{"compound": "YSc₄AlN₆", "space_group": "C2/m, No. 12", "method": "r2SCAN", "average nearest-neighbor distance around Sc (CN = 6) [Å]": 2.262, "average nearest-neighbor distance around Al (CN = 6) [Å]": 2.202}
{"compound": "Sc₅InN₆", "space_group": "C2/m, No. 12", "method": "r2SCAN", "average nearest-neighbor distance around Sc (CN = 6) [Å]": 2.261}
{"compound": "ScInGa₂Al₄O₁₂", "space_group": "P1, No. 1", "method": "PBEsol", "average nearest-neighbor distance around Sc (CN = 6) [Å]": 2.094}
{"compound": "YSc₂Al₃N₆", "space_group": "P2/m, No. 10", "method": "r2SCAN", "average nearest-neighbor distance around Sc (CN = 6) [Å]": 2.207, "average nearest-neighbor distance around Al (CN = 6) [Å]": 2.232}
{"compound": "thortveitite (Sc2Si2O7)", "space_group": "C2/m", "method": "PBEsol", "average nearest-neighbor distance around Sc (CN = 6) [Å]": 2.117}